Y2O2IBr (C2/m) was studied in r2SCAN+D3(BJ), where its average distance d_avg from Br to the 3 nearest atoms equals 2.915 angstrom and its average distance d_avg from I to the 3 nearest atoms equals 3.138 angstrom.
Within r2SCAN meta-GGA, Ca2O2Br3 (C2/m) is found to have an average distance d_avg from Br to the 3 nearest atoms of 2.955 angstrom.